Calculated properties

zinc-blende InSb (F-43m), interstitial Ni by DD-RSH-CAM (remark: a lower state may be missing; a charge may not be stable; a further charge may be stable; this method missed its lab check) -> highest stable charge 2 e
diamond-cubic Ge (Fd-3m), N on Ge's site next to Sb on Ge's site, in its lowest form at each charge by DD-r2SCAN -> relaxation volume (charge 0) -10.3 Å³, slope of the formation energy with tensile biaxial strain in the (001) plane (charge 0) 62 meV/%, slope of the formation energy with tensile strain under uniaxial stress along [110] (charge 0, minimum over orientations) -35 meV/%, slope of the formation energy with tensile strain under uniaxial stress along [110] (charge 0, maximum over orientations) 96 meV/%
cubic boron arsenide (F-43m, #216), vacancy-assisted diffusion of substitutional silicon on boron sites, path: the lowest for long-range travel, charge -2 by PBEsol (remark: not checked against measurements) -> migration barrier 3.40 eV, migration volume (positive if pressure raises the barrier) 2.2 Å³, slope of the migration barrier with tensile biaxial strain in the (001) plane (minimum over orientations) -99 meV/%, slope of the migration barrier with tensile biaxial strain in the (001) plane (maximum over orientations) 73 meV/%, slope of the migration barrier with tensile strain under uniaxial stress along [110] (minimum over orientations) -55 meV/%, slope of the migration barrier with tensile strain under uniaxial stress along [110] (maximum over orientations) 58 meV/%
the reaction Rh(CH2CHCH2)(CO)2(g) + 21/4 O2(g) → Rh(s) + 5 CO2(g) + 5/2 H2O(g) by CCSD(T) with measured sublimation enthalpies -> reaction enthalpy at 298 K -24.43 eV